{"formula": "clean Ti(0001) single-crystal surface", "case": "ordered monolayer of the phosphonic acid C4H11O3P (R-PO(OH)2 → RPO3H* + ½ H2, R = butyl), 4.49 × 10¹⁴ molecules/cm², 1 per cell", "xc": "r²SCAN+rVV10 on rev-vdW-DF2 geometries", "remark": "not checked against measurements; r2SCAN+rVV10's magnetism here may be an artefact; without spin, though the layer may be magnetic", "reaction energy per molecule (from the uncoated surface and the gas, negative if favourable) [eV]": -4.46}
{"formula": "corundum (Al2O3)", "case": "Ag-on-Al substitution (Ag_Al), charge -1, spin 1/2, about C1 symmetry, nucleus: O with 3 Al at 1.80 to 1.92 Å and 1 Ag at 2.27 Å, 2.27 Å from the atom with the most spin", "xc": "HSE06", "net p spin on the atom (in its PAW sphere) [electrons]": 0.044}
{"formula": "amorphous indium gallium zinc oxide with an atomic ratio of In:Ga:Zn = 2:1:3", "case": "In atom (neighbours O at 2.10, 2.11, 2.15, 2.29 and 2.42 Å; H at 1.90 Å; nearest metal In at 3.15 Å; 1.9 Å from the defect) at an O vacancy holding two H (charge 0; as two H on metals; the missing O was bonded to 2 In and 2 Zn; nearest metals In at 2.2 Å, In at 2.2 Å, Zn at 2.4 Å, Zn at 3.1 Å and Zn at 3.1 Å)", "xc": "HSE06 ΔSCF on r²SCAN geometries", "remark": "not checked against measurements; a learned potential made the glass", "core-level In 3d binding-energy shift (relative to its element's mean in the defect-free film) [eV]": -0.34}
{"formula": "ScAl", "sg": "Pm-3m", "case": "neutral Al vacancy (V_Al)", "xc": "RPBE on r²SCAN geometries", "remark": "not checked against measurements", "formation energy (against bulk Al) [eV]": 1.24}
{"formula": "InGaAs2", "case": "Ga PKA, CuAu-type ordered zincblende, As_4 first-neighbour shell, 144 atoms, T = 0 K, direction about 3° from [111] and 5° to the closest bond, passing 0.2 Å from the As atom 2.5 Å ahead, one MD run with a 13.1 eV recoil", "xc": "r²SCAN molecular dynamics", "distance of the struck atom from its site (at 6.78 fs) [Å]": 0.40, "distance of the struck atom from its site (at 8.73 fs) [Å]": 0.51, "distance of the struck atom from its site (at 12.93 fs) [Å]": 0.73, "distance of the struck atom from its site (at 18.32 fs) [Å]": 0.93, "distance of the struck atom from its site (at 27.07 fs) [Å]": 1.02, "distance of the struck atom from its site (at 38.35 fs) [Å]": 0.96}
{"formula": "NbB2", "sg": "P6/mmm", "case": "Cl bound to the B vacancy", "xc": "r²SCAN+rVV10 on rescaled r²SCAN geometries", "remark": "not checked against measurements; the real crystal is probably full of vacancies, unlike this ideal one; the small cell strains the interstitial, raising its energy", "log10 of the vacancies per host atom needed to trap half of the Cl (100 °C)": -46.7, "log10 of the vacancies per host atom needed to trap half of the Cl (400 °C)": -26.3, "log10 of the vacancies per host atom needed to trap half of the Cl (800 °C)": -16.8}
{"formula": "an O vacancy near the interface of amorphous SiO2 on monolayer MoS2", "case": "6.1 Å into the amorphous SiO2 from interface 1, at a site bonded to 2 Si", "xc": "HSE06+D3(BJ)", "remark": "one site in one model", "net spin moment (charge state 0) [μB]": 0.00, "shortest distance across the vacancy, Si-Si (charge state 0) [Å]": 2.42}
{"formula": "Si+Ce co-substituted Hf0.5Zr0.5O2 with the tetragonal P42/nmc structure (cation-site fractions: 6.25% Si, 6.25% Ce)", "case": "unstressed, disorder represented by a single Hf14Zr14Si2Ce2O64 quasirandom cell", "xc": "r²SCAN+rVV10", "remark": "the tetragonal cell is distorted, and is tetragonal only on average", "effective coordination number of Ce": 7.2, "mean bond length of Ce [Å]": 2.291, "effective coordination number of O": 2.9, "mean bond length of O [Å]": 2.076}
{"formula": "surface-fluorinated bixbyite In2O3(111) (F coverage: 3.4 atoms/nm²)", "case": "reaction In(CH3COO)3* → In vacancy + In(CH3COO)3(g) at a top In atom (originally bonded to 3 O and 3 F), lateral cell area of 1.78 nm²", "xc": "rev-vdW-DF2//r²SCAN+rVV10", "remark": "not checked against measurements; a state may be metastable", "desorption energy of the etch product [eV]": 4.29}
{"formula": "rock-salt TaC", "case": "Re-on-Ta substitution (Re_Ta)", "xc": "r2SCAN", "remark": "not checked against measurements", "isotropic principal value of the elastic dipole (positive if it expands the crystal) [eV]": -4.0}
{"formula": "the gas-phase ion-pair formation e⁻ + Rh(iPr-amd)(C2H4) → Rh(iPr-amd)⁻ + C2H4⁺ + e⁻", "case": "iPr-amd: N,N'-diisopropylacetamidinato", "xc": "PBE0-D3(BJ)//ωB97X-D3(BJ)", "remark": "not checked against measurements; a ground state's spin is unsure", "thermochemical threshold energy at 0 K [eV]": 11.77}
{"formula": "anatase TiO2", "sg": "I41/amd", "case": "N-on-O substitution (N_O), M_tot = 0 μ_B at q = +5, M_tot = 1 μ_B at q = +4", "xc": "DD-r²SCAN", "remark": "it has rearranged away from the named sites; one charge is never the lowest (negative U); such values missed their lab check", "vertical emission energy if radiative (electron capture at charge +5) [eV]": 0.21, "vertical photoionization energy (electron release from charge +4) [eV]": 3.26}
{"formula": "wurtzite AlN", "case": "Mg–Mg complex (Mg_Al–Mg_Al), charge 0, spin 1, about Cs symmetry, nucleus: Mg with 4 N at 1.99 to 2.19 Å, part of the defect, 2.19 Å from the atom with the most spin", "xc": "HSE06", "remark": "the isotropic part lacks core polarization", "isotropic ²⁵Mg hyperfine coupling a [MHz]": 3.79, "axial ²⁵Mg hyperfine coupling b (A∥ = a + 2b) [MHz]": -0.96}
{"formula": "splitting of CHCHC* into CHC* and CH* on the (211) face of iridium with preadsorbed oxygen at 5.5 × 10¹⁴ cm⁻²", "case": "simulation cell of 1.09 nm² in the surface plane", "xc": "optB88-vdW//rev-vdW-DF2", "remark": "the same calculation in rev-vdW-DF2 missed its lab check on clean surfaces' barriers", "activation barrier from the adsorbed reactant [eV]": 1.49, "reverse activation barrier from the separately adsorbed products [eV]": 1.72, "energy of the transition state less that on the clean surface, both relative to the gas [eV]": 0.79}
{"formula": "HfZrO4", "sg": "Pc", "case": "N–Al complex (N_O–Al_Zr), polar orthorhombic phase, Hf and Zr in alternate (001) planes, charge -1, spin 1/2, on the O site with 1 Hf and 2 Zr at a mean 2.11 Å, about C1 symmetry, nucleus: N with 1 Al at 1.97 Å, 1 Hf at 2.22 Å and 1 Zr at 2.25 Å, part of the defect and with the most spin", "xc": "HSE06", "net p spin on the atom (in its PAW sphere) [electrons]": 0.537}
{"formula": "fluorinated beta-Ga2O3(010), 11.6 F/nm²", "case": "ligand transfer F* + CH3COCl → Cl* + CH3COF, which hands Cl to a top Ga atom (originally bonded to 3 F and 2 O), lateral cell area of 1.37 nm²", "xc": "HSE06-D3(BJ)//r²SCAN+rVV10", "remark": "r2SCAN+rVV10 missed its lab check on barriers; a lower path may exist; the barrier may be largely the molecule's release from another site; the saddle covers only part of the step; the surface is metastable, as it has a lower form", "activation barrier (from the adsorbed state) [eV]": 0.38, "transition-state energy (relative to the separated reactants) [eV]": -0.72}